Calculated properties

gaseous TaBr5⁻, doublet, anion of: tantalum pentabromide by ωB97X-D3(BJ) => net atomic charge of tantalum in the Hirshfeld scheme 0.33 e, lowest net atomic charge on Br from Hirshfeld population analysis -0.33 e, maximum Hirshfeld atomic charge q_max(Br) -0.20 e, Hirshfeld atomic spin population of tantalum 0.78, lowest Hirshfeld spin population (Nα − Nβ) on one Br atom 0.00, maximum Hirshfeld Nα − Nβ on one Br atom 0.06
gaseous Ta(NEt)I3⁺, doublet, cation of: (ethylimido)triiodotantalum by ωB97X-D3(BJ) => net atomic charge of tantalum in the Hirshfeld scheme 0.49 e, Hirshfeld charge on the ethylimido ligand 0.15 e, lowest net atomic charge on I from Hirshfeld population analysis 0.09 e, maximum Hirshfeld atomic charge q_max(I) 0.17 e, Hirshfeld atomic spin population of tantalum 0.01, Hirshfeld spin population on the ethylimido ligand 0.75
gaseous TaCl3(OEt)⁻, singlet, anion of: trichloro(ethoxo)tantalum by ωB97X-D3(BJ) => net atomic charge of tantalum in the Hirshfeld scheme 0.20 e, lowest net atomic charge on Cl from Hirshfeld population analysis -0.33 e, maximum Hirshfeld atomic charge q_max(Cl) -0.31 e, sum of Hirshfeld atomic charges over the ethoxo ligand -0.26 e
gaseous TaCl2(OH)⁻, doublet, anion of: dichloro(hydroxo)tantalum by ωB97X-D3(BJ) => net atomic charge of tantalum in the Hirshfeld scheme -0.04 e, Hirshfeld charge per Cl atom -0.34 e, charge on the hydroxy group from Hirshfeld population analysis -0.28 e, Hirshfeld atomic spin population of tantalum 0.89, Hirshfeld spin population per Cl atom 0.06, integrated spin density on the OH ligand (Hirshfeld partitioning) 0.00
gaseous Ta(NtBu)F3⁺, doublet, cation of: (tert-butylimido)trifluorotantalum by ωB97X-D3(BJ) => net atomic charge of tantalum in the Hirshfeld scheme 1.15 e, Hirshfeld partial charge of the tert-butylimido (NtBu) ligand 0.30 e, Hirshfeld charge per F atom -0.15 e, Hirshfeld atomic spin population of tantalum 0.13, Hirshfeld spin population on the NtBu ligand 0.83, Hirshfeld spin population per F atom 0.01
gaseous TaF4(OSiMe3), name: tetrafluoro(trimethylsiloxo)tantalum by ωB97X-D3(BJ) => net atomic charge of tantalum in the Hirshfeld scheme 0.98 e, lowest net atomic charge on F from Hirshfeld population analysis -0.24 e, maximum Hirshfeld atomic charge q_max(F) -0.23 e, Hirshfeld charge on the trimethylsiloxo ligand -0.04 e
gaseous TaCl3(NEtMe)⁻, singlet, anion of: trichloro(ethylmethylamido)tantalum by ωB97X-D3(BJ) (remark: a ground state's spin is unsure) => net atomic charge of tantalum in the Hirshfeld scheme 0.23 e, Hirshfeld charge per Cl atom -0.33 e, NMeEt ligand charge (Hirshfeld) -0.24 e
gaseous TaI3⁺, doublet, cation of: tantalum triiodide by ωB97X-D3(BJ) => net atomic charge of tantalum in the Hirshfeld scheme 0.49 e, Hirshfeld charge per I atom 0.17 e, Hirshfeld atomic spin population of tantalum 1.02, Hirshfeld spin population per I atom -0.01